DFT results

Within r2SCAN+rVV10, the potassium cerium silver selenide KCe₂AgSe₄ (Cmcm) is found to have a formation energy of -1.73 eV per atom. Within HSE06, the cesium silver iridium fluoride CsAgIrF₆ (C2) is found to have a theoretical band gap of 2.15 eV. Within r2SCAN, the neodymium cobalt germanide NdCoGe (P4/nmm) is found to have a net moment without 4f moments of 0.00 μB per formula unit. C₁₂H₁₈N₂O₃S (P-1) was studied in r2SCAN+rVV10, where its formation energy equals -0.27 eV per atom. Within r2SCAN, intermetallic ScHf₂Zr₃ (P-62m) is found to have an elastic constant (C11) of 163 GPa, an elastic constant (C12) of 53.4 GPa, an elastic constant (C13) of 57.8 GPa, an elastic constant (C33) of 168 GPa and an elastic constant (C44) of 47.7 GPa. Within r2SCAN, the lanthanum copper sulfide LaCu₃S₃ (R-3) is found to have a nearest neighbours (Cu–S) of 2.33 Å and a nearest neighbours (La–S) of 2.88 Å. intermetallic Ba₆Sr₂RhPt (Fm-3m) was studied in r2SCAN, where its electrons per atom (filled shells, Ba 5p) equals 6.0, its band centre from the Fermi level (filled shells, Ba 5p) equals -14.09 eV, its electrons per atom (filled shells, Rh 4d) equals 9.1, its band centre from the Fermi level (filled shells, Rh 4d) equals -1.57 eV, its electrons per atom (filled shells, Pt 5d) equals 9.5 and its band centre from the Fermi level (filled shells, Pt 5d) equals -2.73 eV. Within r2SCAN+U, Sr2InWO6 (P21/c) is found to have an electron mass (at 11° from a) of 3.1 m_e, an electron mass (along b) of 4.3 m_e and an electron mass (at 11° from the normal to the ab plane) of 8.0 m_e. Within r2SCAN+rVV10, the rubidium niobium nickel sulfide Rb₂NbNiS₄ (Fddd) is found to have an electron density of states mass of 17 m_e, an effective density of conduction states at 300 K of 1.8e+21 per cm³, a distance to the next conduction band of its spin of 0.00 eV, a hole mass of 27 m_e, a hole density of states mass of 14 m_e and an effective density of valence states at 300 K of 1.3e+21 per cm³. intermetallic WNi (P2₁/m) was studied in r2SCAN, where its field gradient Vzz (W) equals -8.68 ×10²¹ V/m², its field gradient's asymmetry (W) equals 0.62, its field gradient Vzz (Ni) equals 1.77 ×10²¹ V/m², its field gradient's asymmetry (Ni) equals 0.40, its quadrupole coupling size (Ni) equals 6.93 MHz and its highest NQR line (Ni) equals 3.55 MHz. YMg3Rh4 (P4/mmm) was studied in r2SCAN, where its interband ε2 (0.5 eV) equals 44, its interband ε2 (0.75 eV) equals 44, its interband ε2 (1 eV) equals 29, its interband ε2 (1.25 eV) equals 16, its interband ε2 (1.5 eV) equals 13 and its interband ε2 (2 eV) equals 15. Within r2SCAN+U shifted to the HSE06 gap, the barium zirconium tungsten oxide Ba₂ZrWO₆ (I4/mmm) is found to have a theoretical onset above band gap of 2.16 eV, an onset of direct absorption at 10 per μm of 2.57 eV, a direct absorption at 589 nm of 0.065 per μm and an efficiency of an ideal solar cell 0.5 μm thick by direct absorption of 0.5 %. Within r2SCAN, intermetallic Y₆FeAl₂ (P-62m) is found to have a plasma frequency of 2.39 eV, a rms Fermi velocity of 2.93 ×10⁵ m/s, a resistivity times mean free path of 28.1 ×10⁻¹⁶ Ω m², a lowest plasma frequency of 1.53 eV, a highest plasma frequency of 3.53 eV and a resistivity times mean free path along best axis of 14.7 ×10⁻¹⁶ Ω m². the nickel vanadium telluride NiV₂Te₅ (Cmcm) was studied in r2SCAN+rVV10, where its states at Fermi level with spin-orbit coupling equals 0.68 per eV per atom. ZrAu3 (Pmmn) was studied in r2SCAN, where its reflectance (450 nm) equals 41 %, its reflectance (550 nm) equals 50 %, its reflectance (633 nm) equals 53 % and its reflectance (650 nm) equals 54 %. Within r2SCAN, the calcium palladium arsenide Ca₂Pd₆As₃ (P-62m) is found to have an interband ε2 (0.5 eV) of 38, an interband ε2 (0.75 eV) of 40, an interband ε2 (1 eV) of 25, an interband ε2 (1.25 eV) of 32, an interband ε2 (1.5 eV) of 26 and an interband ε2 (2 eV) of 17. K3Ca2VF9 (P-3m1) was studied in r2SCAN+U shifted to the HSE06 gap, where its onset of direct absorption at 1 per μm equals 5.71 eV, its theoretical onset above band gap equals 2.81 eV, its onset of direct absorption at 10 per μm equals 9.31 eV, its direct absorption at 589 nm equals 0.00 per μm and its efficiency of an ideal solar cell 0.5 μm thick by direct absorption equals 0.0 %. Tl5Nb2S4Br9 (Immm) was studied in r2SCAN+rVV10, where its energy above hull equals 4 meV/atom, its cohesive energy equals 3.53 eV/atom, its density equals 5.96 g/cm³ and its formation energy with spin-orbit coupling equals -0.933 eV/atom. intermetallic FeNi₆Pd (P-6m2) was studied in HSE06, where its theoretical band gap equals 0.00 eV. Within r2SCAN+rVV10, C₁₂H₈FeMoN₂O₄ (P2₁/m) is found to have an electron mass (along b) of 7.6 m_e, an electron mass (along c) of 9.6 m_e and an electron mass (normal to the bc plane) of 22 m_e. Sr2Ag15Zn2 (R-3m) was studied in r2SCAN, where its colour CIELAB (L*) equals 94, its colour CIELAB (a*) equals 0.00, its colour CIELAB (b*) equals 3 and its colour CIELAB (C*) equals 3. Within r2SCAN+U, Na₂Co(CO₃)₂ (P-1) is found to have an electron mass (at 2° from a) of 46 m_e. Within r2SCAN, intermetallic Ca₂MgCu₃ (P6₃/mmc) is found to have a mean interband ε2 from 800 to 2500 nm of 44. Within r2SCAN+U+rVV10, the lead vanadium chloride PbV₂Cl₆ (P-31m) is found to have a field gradient Vzz (Cl) of -8.23 ×10²¹ V/m², a field gradient's asymmetry (Cl) of 0.40, a quadrupole coupling size (Cl) of 16.3 MHz and a highest NQR line (Cl) of 8.35 MHz.